When α-quartz SiO2 (space group P3221) is calculated with DFT (PBE) (remark: doubtful: it includes the strain energy of another functional's geometry), the E$_{f}$ is -2.8 eV atom⁻¹. As measured, it has a formation enthalpy of -910.7 kJ/mol (α-quartz, 298 K). When NiFe$_{2}$ (space group Fm$\bar{3}$m) is calculated with HSE06 hybrid DFT, the highest spin moment of any atom is 3.316 Bohr magnetons. When NiHI (space group P6$_{3}$/mmc) (ε_[0001] = +1.5%, uniaxial) is calculated with PET-OMAD-S (machine-learned potential), the cell volume per atom is 17 Å3/atom. We ran DFT (PBE) on Ti2CN (space group P4/mmm) and found that its cell volume per atom is 10 Å3/atom. When Ca$_{2}$VN$_{3}$ (space group C2/c) (+0.75% equibiaxial strain in (001)) is calculated with HSE06 hybrid DFT, the theoretical E$_{g}$ is 2.7 eV. We ran r2SCAN meta-GGA on strontium titanate (space group Amm2) ((010) plane strained biaxially by +2%, remaining dimensions unchanged) and found that its theoretical E$_{g}$ is 2.3 eV. Experiment gives unstrained SrTiO3 (cubic perovskite, Pm-3m) a band gap of 3.2 eV. When GeSiN$_{2}$O (space group Cm) (-2.25% equibiaxial strain in (001)) is calculated with HSE06@PBE, the theoretical lowest direct band-gap energy E$_{dir}$ is 5.242 eV. When a two-dimensional structure of ordered W$_{0.5}$Mo$_{0.5}$Se$_{2}$ (uniaxial strain of +1.5% in the sheet plane, transverse to the shortest primitive vector) is calculated with DFT (PBE), the frequency of the lowest Γ-point optical mode (negative values denote imaginary frequencies) is 97.68 cm^-1.